{"compound": "α-cristobalite SiO2(101) with 4.9 single silanols per nm²", "system": "C atom (in C6H16NSi; bonded to 3 H and Si; one of 2 alike) of the adsorbed product of the step O-H* + SiMe3(NEt2) → O-SiMe2(NEt2)* + CH4, coverage 0.61 per nm²", "method": "PBEsol ΔSCF on r²SCAN+rVV10 geometries", "remark": "not checked against measurements; the product may have lower forms", "core-level C 1s binding-energy shift (relative to C bonded to 3 H and Si in gaseous SiMe3(NEt2)) [eV]": 0.39}
{"compound": "clean Si(100)-p(2×2) surface with asymmetric dimers", "system": "C atom (bonded to 3 H and C; one of 2 alike) of intact adsorbed HNEt2, adsorbed at an areal density of 0.85/nm²", "method": "PBEsol ΔSCF on r²SCAN+rVV10 geometries", "remark": "not checked against measurements", "core-level C 1s binding-energy shift (relative to C bonded to 3 H and C in gaseous HNEt2) [eV]": 0.00}